First-principles data

Compound  Space group  Functional  Mean Bader basin volume V$_{Bader}$ of Sc [Å^3]  Mean Bader basin volume V$_{Bader}$ of Ni [Å^3]  Mean Bader basin volume V$_{Bader}$ of Se [Å^3]
Sc$_{6}$NiSe$_{2}$ (scandium nickel selenide)  P-62m, No. 189  r²SCAN  14.3  31.7  29.3